Computed values

* Si(100)-(2×1), with one H on each dimer atom, band of the N-C stretch of CH2 bonded to C and N (mixed with the rock of CH3 bonded to C; C-C stretch of CH3 bonded to C; the lower in wavenumber of 2 such; one mode per cell) at the reacting site after the step Si-H* + Hf(NEtMe)4 → Si-Hf(NEtMe)3* + HNEtMe, 1.2 nm² cell: DFT-PBEsol (remark: not checked against measurements; the product may have lower forms) absolute IR intensity A per cell (E-field perpendicular to the surface) 0.1 km/mol
* α-cristobalite SiO2(101) with 4.9 single silanols per nm², band of the rock of CH3 bonded to Si (the lower in wavenumber of 2 such; one mode per cell) at the reacting site after the step O-H* + SiMe2(NMe2)2 → O-SiMe2(NMe2)* + HNMe2, 1.6 nm² cell: DFT-PBEsol (remark: not checked against measurements; the product may have lower forms; rough, from few k-points) sum of the two in-plane components of the infrared intensity per cell 21 km/mol